Calculated properties

Q: What does DFT-PBEsol give for diffusive transport of B in a bulk bcc W matrix (remark: the same calculation in r2SCAN missed its lab check)?
A: The energy of substitutional B above the most favourable B configuration there is 0.40 eV and the energy penalty for interstitial occupancy by B relative to its most stable state there is 0.00 eV.

Q: What does DFT-r2SCAN give for a boron–hydrogen defect pair (B_Ga–Hᵢ) in hexagonal GaN (charge +1, Cs symmetry, local vibrational mode: the highest of 13, mainly a stretch of N-H)?
A: The single-mode anharmonic fundamental ν_01 is 3368 1/cm, the ν_anh(0→2) is 6592 1/cm, the anharmonic fundamental frequency with H replaced by D is 2482 1/cm, the frequency ratio r = ω_H/ω_D including anharmonicity is 1.357 and the relative anharmonic shift from the harmonic wavenumber is -4.2 %.

Task: estimate the optB88-vdW result for dicobalt hexacarbonyl tert-butylacetylene adsorbed on bare C54-TiSi2(001) (coverage 0.64 × 10¹⁴ cm⁻², molecular state) (remark: partly dissociated, with a bond stretched by over 18%; the thin slab distorts; the surface is metastable, as it has a lower form).
Answer: d_min(O_ads-Ti_surf) 1.93 Å

Q: What does ωB97M-V/C-PCM//B3LYP-D4 give for the aqueous cleavage of the Si-O bond of Si(OH)2-O in the ring Si(OH)2O(Si(OH)2O)2 (a cluster model of strained SiO2) by OH⁻ (3 extra explicit H2O, [etchant] = 1 M, associative pathway) (remark: this method missed its lab check)?
A: The overall free-energy barrier ΔG‡ (25 °C, largest climb from the reactants or any earlier minimum) is 61.2 kJ/mol and the log10(k_Eyring/s⁻¹) per bond at 25 °C with 1 mol/L etchant is 2.1.

Task: estimate the r2SCAN ΔSCF on HSE06 geometries result for a Zn atom (bonded to 4 O at 1.87 to 2.26 Å; 2.3 Å from the defect's centre; 0.8 Å into the amorphous InGa3Zn2O8 from the interface) at a Ga vacancy with added 2 H (charge -1; 2.4 Å into the amorphous InGa3Zn2O8 from the interface) in a stack of amorphous Al₂O₃ on an amorphous InGa₃Zn₂O₈ substrate (remark: atoms' shifts narrowly missed their lab check; one small model of the interface; includes a wider rearrangement of the stack).
Answer: Zn 2p chemical shift from the average binding energy in the bulk-like region of the amorphous InGa₃Zn₂O₈ in the absence of the defect 0.06 eV

Task: estimate the transition-state theory on r2SCAN+rVV10 result for the reaction Si-C + H2 → Si-H + H-C of one molecule with one Si-C bond in amorphous SiCN:H with a hydrogen content of 39 at.% (simulation cell Si₃₆N₂₂C₂₈H₅₄) (scissile bond of 1.92 Å chosen to give a low-energy transition structure, attacked Si center bearing 2 N and 2 C, departing C bearing 1 H and 3 Si, angled 93°, 102° and 146° from that bond) (remark: not checked against measurements; the glass is a bond-switching model; other bonds change too; may be several orders of magnitude too high; no tunnelling or back reaction).
Answer: log10 of the first-order rate constant in s⁻¹ at 25 °C for a molecule adjacent to the bond -21.9 and decadic logarithm of the rate in s⁻¹, normalised per bond, with the dissolved molecules in equilibrium with 1 bar of gas at 25 °C -23.8

Q: What does DFT-r2SCAN give for silicon on the nitrogen site (Si_N) in beta-Si₃N₄ (space group P6₃/m) (3-fold Si-coordinated N site, mean distance 1.74 Å, total magnetic moment 1 μB for q = 0 and 0 μB for q = -1, metastable configuration for q = 0) (remark: one charge is never the lowest (negative U); such barriers missed their lab check, and real ones can be far lower)?
A: The classical activation energy for electron capture at charge 0, from the CC diagram is 1.29 eV, the E_b (Marcus), electron capture, q = 0 is 1.02 eV and the E_b (Marcus), hole capture, q = -1 is 0.17 eV.

Task: estimate the DFT-r2SCAN result for a free-standing 2.93 nm thick (100) film of PtAl (space group P213) (24 atomic layers, both faces Al/Pt-terminated and cut 0.92 Å above the next Al/Pt layer) (remark: not checked against measurements).
Answer: energy per atom relative to the bulk crystal at 0 K 0.095 eV per atom and excess energy normalized by the nominal surface area at 0 K 1.53 J/m²

Task: estimate the r2SCAN-D4//PBE0-D3(BJ) result for the gas-phase reaction MoCp(allyl)(CO)2 + H2 → Mo(allyl)H(CO)2 + CpH (remark: not checked against measurements).
Answer: enthalpy change of the reaction at 298 K 276.3 kJ/mol

Q: What does r2SCAN+rVV10//rev-vdW-DF2 give for the decomposition of surface-bound RuO₃(OH) to surface-bound RuO₄ and hydrogen adatom on Ru(101̄5) (remark: this method puts whole depositions too far uphill)?
A: The reaction energy relative to isolated adsorbed species, without coadsorbate interactions is -0.13 eV.

Task: estimate the DFT-PBEsol result for a silicon substitutional on nitrogen (Si_N) in BN (space group F4̄3m) (in the q = -1 charge state).
Answer: onsite force constant Φ_ii of the silicon atom along any direction 45.8 eV/Å²

Task: estimate the HSE06 on r2SCAN geometries result for shear displacement of 1/2[11̄0] across the (111) slip plane in C (space group Fd3̄m) (shuffle-set slip, 10×10²⁰ valence-band holes per cubic centimeter) (remark: not checked against measurements).
Answer: unstable stacking fault energy γ_usf with in-plane relaxation also allowed 9477 mJ/m²

Q: What does ωB97M-V//ωB97X-D3(BJ) give for gaseous norbornadiene (name: bicyclo[2.2.1]hepta-2,5-diene)?
A: The cation relaxation energy (E_relaxed − E_neutral geometry) is -0.43 eV.

Q: What does HSE06 on r2SCAN geometries give for an O atom (neighbours Ga at 1.87 Å (which has 4 O), Zn at 1.91 Å (3 O), Zn at 1.96 Å (4 O); 2.8 Å from the defect) at an O vacancy (charge +1; the missing O was bonded to 4 Zn; nearest metals Zn at 1.8 Å, Zn at 2.0 Å, Zn at 2.1 Å, Ga at 2.9 Å and Zn at 3.0 Å) in amorphous GaZnO_x (Ga/Zn = 1/2) (remark: a learned potential made the glass; this form is never the stable one in HSE06)?
A: The s-orbital spin population in the atom's PAW sphere is 0.004 electrons and the p spin population ρ_p inside the atom's PAW sphere is 0.043 electrons.

Task: estimate the r2SCAN+rVV10 result for Mo(NMe2)4 adsorbed on Si(100)-(2×1), with one OH and one H on each dimer, and every OH on the same side of the row (coverage 0.85 × 10¹⁴ cm⁻², molecular state) (remark: the gap nearly closes, so it's sensitive to the cell and method).
Answer: net QTAIM charge of the adsorbate 0.11 e and adsorption-induced vacuum level shift -0.64 eV

Task: estimate the r2SCAN + T-matrix and Boltzmann transport result for Re on Ge's site in zinc-blende GeSi (space group F-43m) (ordered model, charge -1, no free-carrier scattering) (remark: this method missed its lab check on dopants that give free carriers; the real, disordered material conducts heat much less well).
Answer: defect concentration giving Δκ_L/κ_L,0 = −10% at 300 K 2.8e+18 cm^-3 and defect concentration giving Δκ_L/κ_L,0 = −50% at 300 K 4.7e+19 cm^-3

Q: What does B2GP-PLYP-D3(BJ)//ωB97X-D3(BJ) give for the gas-phase dissociative ionization e⁻ + Si(SiMe3)Cl3 → Si(SiMe3)Cl2⁺ + Cl + 2 e⁻ (remark: not checked against measurements)?
A: The thermochemical threshold at 0 K is 11.27 eV.

Q: What does harmonic transition-state theory on r2SCAN+rVV10//rev-vdW-DF2 give for the reaction AlH(CH3)2Cl* → Al(CH3)2Cl* + H* on Al/Sc-terminated Al3Sc(111) (remark: the same calculation in rev-vdW-DF2 missed its lab check on barriers)?
A: The log10 of the forward rate constant in s⁻¹ at 200 °C is 11.5, the log10 of the forward rate constant in s⁻¹ at 300 °C is 11.7, the log10 of the forward rate constant in s⁻¹ at 400 °C is 11.8 and the lg(k_rev/s⁻¹) at 300 °C, site-normalised, unit coverages is 9.4.

Q: What does optB88-vdW on rev-vdW-DF2 geometries give for an ordered monolayer of the thiol C12H26S (R-SH → RS* + H*, R = dodecyl, H* on a surface anion) on bare rutile SnO2(110) (coverage 2.33 molecules nm⁻², 1 per surface cell) (remark: not checked against measurements; sensitive to the slab's thickness)?
A: The energy change per molecule on reaction of the gas with the uncoated surface (negative if energy is released) is -3.31 eV.

Q: What does r2SCAN-D4//PBE0-D3(BJ) give for the gas-phase reaction Sb(NiPr2)3 → Sb(NHiPr)(NiPr2)2 + propene (remark: not checked against measurements)?
A: The enthalpy change of the reaction at 298 K is 42.7 kJ/mol.

Task: estimate the harmonic transition-state theory on rev-vdW-DF2 result for the dissociation of adsorbed N₂ into 2 N adatoms on Ir(111) with NH preadsorbed at 3.9 nm⁻² (surface cell area 1.03 nm²) (remark: this method missed its lab check on clean surfaces' barriers; the layer rearranges into a lower form than its reference; the barrier may be far too high, as the path may not begin at the reactant's lowest pose; counts from the reactant's rearranged layer; the top may be too high, as its layer is in a higher form than the reactant's; the search may have missed a lower arrangement of the layer).
Answer: log10 of the forward rate constant in s⁻¹ at 200 °C -18.1, log10 of the forward rate constant in s⁻¹ at 300 °C -12.8, log10 of the forward rate constant in s⁻¹ at 400 °C -9.1 and lg(k_rev/s⁻¹) at 300 °C, site-normalised, unit coverages -8.2

Q: What does HSE06-D3(BJ)//r2SCAN+rVV10 give for tricarbonyl(cycloheptatriene)molybdenum adsorbed on a full inhibitor layer of butylphosphonic acid (bound by BuPO3H2 + OH* → PC4H10O3* + H2O; 5.4 per nm²) on amorphous Al2O3 with 7.2 OH per nm² (1.11 nm² cell) (remark: not checked against measurements; one patch of a glass that a learned potential made; the reference layer relaxed to a lower form; the slab has a lower form)?
A: The molecular adsorption energy, E(surface + molecule) − E(surface) − E(molecule) is -0.72 eV.

Task: estimate the PBE0-D3(BJ)/SMD//B3LYP-D4 result for OH⁻-induced splitting of SiF₃-OSiH₃ (SiO₂ model cluster) at its Si–O bond under aqueous conditions (3 extra explicit H2O, [etchant] = 1 M, associative pathway) (remark: this method missed its lab check; the change with temperature is unreliable).
Answer: log10(k_Eyring/s⁻¹) per bond at 80 °C with 1 mol/L etchant 3.0

Task: estimate the scalar-relativistic PBE0 result for the Br + W system (two neutral atoms in free space) (lowest-energy state found, classical scattering from the repulsive branch, as a function of c.m. collision energy) (remark: not checked against measurements).
Answer: elastic momentum-transfer cross section Q_m at 100 eV 4.92 Å², elastic momentum-transfer cross section Q_m at 300 eV 3.15 Å², elastic momentum-transfer cross section Q_m at 1000 eV 1.76 Å² and elastic momentum-transfer cross section Q_m at 3000 eV 0.982 Å²

Q: What does harmonic transition-state theory on RPBE//rev-vdW-DF2 give for the dissociation step *Mo(C₆H₆)₂ → *Mo(C₆H₆) + *C₆H₆ on the (321) facet of Mo (remark: DFT didn't follow the whole path)?
A: The log10 of the forward rate constant in s⁻¹ at 200 °C is 8.7, the log10 of the forward rate constant in s⁻¹ at 300 °C is 9.2, the log10 of the forward rate constant in s⁻¹ at 400 °C is 9.6, the lg(k_rev/s⁻¹) at 300 °C, site-normalised, unit coverages is -1.0 and the log10 of the reactive sticking probability at 300 °C is 0.0.

Q: What does CCSD(T)//PBE0-D3(BJ) give for the gas-phase reaction [InH2(NH2)]2 → 2 InH2(NH2) (remark: not checked against measurements)?
A: The 298 K dissociation enthalpy is 210.6 kJ/mol.

Q: What does PBE0-D3(BJ)//ωB97X-D3(BJ) give for the gas-phase dissociation TaCl3(OH) → TaCl2(OH) + Cl (remark: not checked against measurements; a ground state's spin is unsure)?
A: The bond cleavage energy at 0 K is 4.35 eV.

Task: estimate the LDA on r2SCAN+rVV10 geometries result for a shorted capacitor of tetragonal (P42/nmc) ZrO2 (100) between W(110) electrodes (8 cation planes thick, clamped to the polar phase's lattice, pseudocubic indices, fourfold axis in the plane along the polar phase's long axis, bcc W strained to fit the film, abrupt single-domain model) (remark: not checked against measurements).
Answer: excess energy over the otherwise identical capacitor with a polar film 35 meV per formula unit and part of the energy relative to the polar capacitor that comes from the two interfaces and the field 0.02 J/m²

Task: estimate the HSE06-D3(BJ)//r2SCAN+rVV10 result for tetrakis(dimethylamido)molybdenum adsorbed on amorphous Ta2O5 with 4.7 OH per nm² (1.27 nm² cell) (remark: not checked against measurements; one patch of a glass that a learned potential made; the slab has a lower form).
Answer: molecular adsorption energy, E(surface + molecule) − E(surface) − E(molecule) -1.53 eV

Q: What does DFT-r2SCAN give for a Ga atom (bonded to 5 O; 3.08 Å from the defect) at interstitial H (charge -1; as H on metal; nearest metals Ga at 1.6 Å, Zn at 2.5 Å, Zn at 2.8 Å, Ga at 3.1 Å and Ga at 3.2 Å) in InGaZnO₄ quenched into the amorphous state at 270 K ps⁻¹ (remark: such values missed their lab check; a learned potential made the glass; usually not the lowest form at this charge)?
A: The gallium-71 quadrupolar coupling C_Q is -9.2 MHz and the electric-field-gradient (EFG) asymmetry η is 0.82.

Task: estimate the rev-vdW-DF2 result for the reaction Ni(CH3N(CH3)CH2CHN(CH3)CH3)Cl2* → NiCl2* + CH3N(CH3)CH2CHN(CH3)CH3* on Al/Ni-terminated NiAl(110) (remark: this method puts whole depositions too far uphill).
Answer: reaction energy relative to isolated adsorbed species, without coadsorbate interactions -0.13 eV

Q: What does rev-vdW-DF2 give for an ordered monolayer of the silanetriol C4H12O3Si (O-H* + R-Si(OH)3 → O-Si(OH)2R* + H2O, R = butyl) on SiO₂(101) (α-cristobalite, 4.9 single Si-OH/nm²) (remark: not checked against measurements; the silanes aren't cross-linked; a small difference, which magnifies errors)?
A: The reaction energy per additional molecule as coverage goes from 2.45 to 4.90 nm⁻² (negative if favourable) is -0.8 eV.